Simulation summary

HSE06 run on K₂AgNbO₄ (I4̄, no. 82) finished: lattice parameter along the a axis = 5.672 Å, c-axis lattice parameter = 9.780 Å, crystallographic density Dx = 3.620 g/cm^3, mean nearest-neighbor separation = 2.117 Å, mean K–neighbor distance (4 nearest neighbors) = 2.671 Å
HSE06 run on La2Sc4In3Ga3 (I4/mmm) finished: density of states N(E) averaged over approximately EF ± 0.4 eV = 0.469 states/eV per atom, maximum zone-centre vibrational frequency of the computational cell = 229.8 cm^-1
optPBE-vdW run on HfFe₂Pd₉ (P3̄m1, no. 164) (remark: not the ground state) finished: enthalpy of formation = -0.33 eV per atom
LDA run on Rb2AsOF5 (I4mm) finished: enthalpy of formation = -2.49 eV per atom
HSE06 run on Ga₂BAlN₃P (Pm, no. 6) finished: polycrystalline transverse sound velocity = 5.035 km s⁻¹, elastic Debye temperature θD = 738.7 K
PBEsol run on Cd₃Sb₂ (P3̄m1, no. 164) finished: density of states N(E) averaged over approximately EF ± 0.2 eV = 0.336 states/eV per atom, Voigt–Reuss–Hill shear modulus = 10.99 GPa, Young's modulus (Voigt–Reuss–Hill average) = 30.73 GPa, elastic tensor component C11 = 63.99 GPa, elastic tensor component C12 = 52.82 GPa, elastic tensor component C13 = 34.80 GPa
PBEsol run on pyrochlore Lu₂V₂O₇, at 3 GPa finished: V/N = 10.7 Å³/atom
r2SCAN run on Ca₃AuN (Pm3̄m, no. 221), -1.2% uniaxial strain along [001] finished: density of states N(E) averaged over approximately EF ± 0.2 eV = 0.496 states/eV per atom, energy difference ΔE with respect to the unstrained lattice = 1.106 meV atom⁻¹, longitudinal stress in uniaxial tension (+) or compression (−) = -1.349 GPa
optB88-vdW run on LuTaS₄ (C2/c, no. 15), +1.5% uniaxial strain along [001] finished: V/N = 21.0 Å³/atom
HSE06 run on BaSr₃SnGe₃ (Pmm2, no. 25) finished: enthalpy of formation = -0.65 eV per atom
PBEsol run on LaLuCu₂O₂Te₂ (P4mm, no. 99) finished: calculated smallest valence-to-conduction band gap at the same k-point = 1.178 eV
rVV10 run on Sn₄Te₄SeS (P2/m, no. 10) finished: softest optical mode frequency at q = 0 (negative if unstable) = 34.09 cm^-1
r2SCAN run on MoGe (P4/nmm, no. 129) finished: elastic tensor component C13 = 141.5 GPa, elastic tensor component C33 = 302.3 GPa, elastic tensor component C44 = 162.8 GPa, ν_VRH = 0.233, polycrystalline longitudinal elastic wave velocity vl = 6.343 km s⁻¹, polycrystalline transverse sound velocity = 3.742 km s⁻¹
vdW-DF-C09 run on NaAg₂AlF₆ (Fm3̄m, no. 225) finished: calculated energy gap = 2.10 eV
vdW-DF2 run on LaZn₄Pd (F4̄3m, no. 216) (remark: doubtful: it includes the strain energy of another functional's geometry) finished: enthalpy of formation = -0.35 eV per atom
PBEsol run on In₃AlSb₃As (Cm, no. 8), -1.5% uniaxial strain along [100], other dimensions held (remark: without LO-TO splitting) finished: highest phonon wavenumber at q = 0 (without LO–TO splitting) = 327 cm^-1